First-principles data

formula	symmetry	case	method	remark	net spin moment of the cell [μB]	largest spin moment on one atom [μB]
Al2GaN3	P3m1	C_N defect (next to 4 Al), 1/12 substitution	revPBE	doubtful: the moment doesn't fit the electron count, so bands are partly filled on this k-mesh	0.772	0.142
Sb2SSeI2	Pmn21	Si_Sb defect (5-fold site), 1/8 substitution	LAK	-	1	0.242
MoWSSe3	P3m1	Cl_Se defect (site 2 of 3), 1/12 substitution	PBE+D3(BJ)	doubtful	0.131	0.032
W2Se3Te	P3m1	neutral W vacancy (next to 6 Se), 24-atom cell	LDA	doubtful	0.431	0.048
Ge2TiSiN4O2	P1	C substituting for N (site 2 of 4), 8.33% C	PBEsol	-	0.999	0.354
MgZnF4	Cmmm	In substituting for Zn, 1 in 4	PW91	doubtful: the moment doesn't fit the electron count, so bands are partly filled on this k-mesh	0.506	0.162
AlBN2	P3m1	Fe_Al defect, -1.6% biaxial strain in the (0001) plane, 1/9 doping	PBE	-	5	3.349
SnSiO4	Pc	neutral Vac_Sn defect, 24-atom simulation cell	r2SCAN	-	2	0.499